Simulation summary

When V₈Hf₃CuO₂₄ (#2) is calculated with hybrid DFT (HSE06), the lead of parallel spins over the best other order is -12 meV per magnetic atom. When PtK₄O₅ (#5) is calculated with DFT (r2SCAN), the lead of parallel spins over the best other order is -5 meV per magnetic atom. When GaEu₃O (#140) is calculated with DFT (r2SCAN), the lead of parallel spins over the best other order is -17 meV per magnetic atom. When WFeN₂ (#186) is calculated with DFT (r2SCAN), the lead of parallel spins over the best other order is -15 meV per magnetic atom. We ran DFT (r2SCAN) on GaCo₃Fe₂ (#164) and found that its lead of parallel spins over the best other order is 116 meV per magnetic atom. We ran r2SCAN+U on Mn₈Ca₇Si₁₇O₄₈ (#1) (remark: the magnetic order is undecided) and found that its lead of parallel spins over the best other order is -7 meV per magnetic atom. When Zr3Ir3SiP2 (P-62m) is calculated with DFT (r2SCAN) (remark: the magnetic order is undecided), the lead of parallel spins over the best other order is 3 meV per magnetic atom. We ran r2SCAN+U on BaCuO2 (P42/mmc) and found that its lead of parallel spins over the best other order is -100 meV per magnetic atom. We ran DFT (r2SCAN) on GdTiNbO₆ (gadolinium titanium niobate) (#33) and found that its lead of parallel spins over the best other order is -1 meV per magnetic atom. When Mn₃O₈Te₂ (#5) is calculated with r2SCAN+U+rVV10 (remark: the magnetic order is undecided), the lead of parallel spins over the best other order is -19 meV per magnetic atom. When AlCo₂Nd (#51) is calculated with DFT (r2SCAN) (remark: 4f moments left out; the magnetic order is undecided), the lead of parallel spins over the best other order is 2 meV per magnetic atom. We ran DFT (r2SCAN) on NaLiGd2Mg2Si2O8F4 (I41/acd) (remark: the magnetic order is undecided) and found that its lead of parallel spins over the best other order is 0.0 meV per magnetic atom. When PdCr2O6 (P2/m) is calculated with DFT (r2SCAN) (remark: the magnetic order is undecided), the lead of parallel spins over the best other order is -3 meV per magnetic atom. When Gd7Cu16TaO32 (C2) is calculated with r2SCAN+U (remark: the magnetic order is undecided), the lead of parallel spins over the best other order is 1 meV per magnetic atom. We ran r2SCAN+U on IrTi₁₁O₂₄ (#5) (remark: the magnetic order is undecided) and found that its lead of parallel spins over the best other order is 0.0 meV per magnetic atom. When Mn₂La₂Ca₂O₉ (#150) is calculated with hybrid DFT (HSE06) (remark: the magnetic order is undecided), the lead of parallel spins over the best other order is -3 meV per magnetic atom. We ran r2SCAN+U on CaFeMoSb₂P₆O₂₄ (#146) (remark: the magnetic order is undecided) and found that its lead of parallel spins over the best other order is -2 meV per magnetic atom. When Co₄Fe₃V (#166) is calculated with DFT (r2SCAN), the lead of parallel spins over the best other order is 46 meV per magnetic atom. We ran r2SCAN+rVV10 on ScHf2Ge4VSe12 (C2) and found that its lead of parallel spins over the best other order is -44 meV per magnetic atom. When VBe2C2 (P-3m1) is calculated with DFT (r2SCAN), the lead of parallel spins over the best other order is -6 meV per magnetic atom. When ThN₂ (thorium dinitride) (#12) is calculated with DFT (r2SCAN), the lead of parallel spins over the best other order is -60 meV per magnetic atom. When Ni₉O₁₄ (#2) is calculated with r2SCAN+U, the lead of parallel spins over the best other order is -43 meV per magnetic atom. When Fe2GaB2 (I41/amd) is calculated with DFT (r2SCAN), the lead of parallel spins over the best other order is 46 meV per magnetic atom. We ran r2SCAN+rVV10 on Bi10MnTe7 (C2/m) and found that its lead of parallel spins over the best other order is -16 meV per magnetic atom. When ZnCu₁₆Gd₇O₃₂ (#1) is calculated with r2SCAN+U (remark: the magnetic order is undecided), the lead of parallel spins over the best other order is -4 meV per magnetic atom. We ran DFT (r2SCAN) on Sc₄Eu₃O₉ (#146) and found that its lead of parallel spins over the best other order is 4 meV per magnetic atom. When Mn₃Ge₂O₁₀ (#12) is calculated with DFT (r2SCAN) (remark: the magnetic order is undecided), the lead of parallel spins over the best other order is -17.1 meV per magnetic atom. When AlPtNi₄Co₄ (#65) is calculated with DFT (r2SCAN), the lead of parallel spins over the best other order is 9 meV per magnetic atom. When Sn₂Ga₈Co₉ (#123) is calculated with DFT (r2SCAN) (remark: the magnetic order is undecided), the lead of parallel spins over the best other order is -37 meV per magnetic atom. When NaMn₅Al₄Si₅O₂₄As (#120) is calculated with r2SCAN+U (remark: the magnetic order is undecided), the lead of parallel spins over the best other order is -2 meV per magnetic atom. We ran r2SCAN+U on ZnMo2O4 (C2/c) and found that its lead of parallel spins over the best other order is -201 meV per magnetic atom. When MnCo2B (Pnma) is calculated with DFT (r2SCAN), the lead of parallel spins over the best other order is 130 meV per magnetic atom.